Simulation summary

When CaB2C2 in P4/mbm is calculated with DFT-r2SCAN, the DOS at the Fermi level is 0.11 per eV per atom.